DFT results

| Crystal | Symmetry | System | Theory | Remark | Result | experimental value |
|---|---|---|---|---|---|---|
| VSn2S6 | C2/m | - | LDA (VWN) | - | net moment 0.10 μB/atom | - |
| BiPOS₂ | P4/nmm, No. 129 | - | rev-vdW-DF2 | - | volume 18.2 Å³/atom | - |
| Ca₂RuPdZn | Imm2, No. 44 | - | PET-OMat-S (machine-learned potential) | - | shear modulus (Hill average) 25.24 GPa; Young's modulus (Hill average) 67.21 GPa; Poisson's ratio (Hill average) 0.331; longitudinal speed of sound in a polycrystal 4.251 km/s; transverse speed of sound in a polycrystal 2.135 km/s; elastic Debye temperature 257.7 K | - |
| Ba₃Ti₂O₇ | Imm2, No. 44 | -3% biaxial strain in the (010) plane, other dimensions held | LDA+U | - | mean electron mass 0.64 m_e | - |
| cobalt monoboride (CoB) | I4₁/amd, No. 141 | -0.5% biaxial strain in the (001) plane | r2SCAN | - | calculated band gap 0.00 eV | unstrained CoB (Pnma): band gap = 0 eV (a metal, no gap) |
| B-tantalum pentoxide | - | +2.25% uniaxial strain along [100] | G0W0+BSE | - | binding energy of the lowest direct exciton 0.428 eV; energy of the lowest bright exciton 4.258 eV; refractive index at 589 nm with excitons 2.429 | unstrained Ta2O5 (phase not stated): refractive index = 2.24 (single crystal, at 514.5 nm) |
| Cr₃Au₅ | Cmmm, No. 65 | at 6 GPa | r2SCAN | not the ground state | lattice constant a 7.346 Å; lattice constant b 8.362 Å; lattice constant c 4.256 Å; density 14.49 g/cm³; mean distance to the nearest neighbour 2.747 Å | - |
| Nb₂NiPt | Pmm2, No. 25 | at 2 GPa | r2SCAN | - | volume 15.2 Å³/atom | - |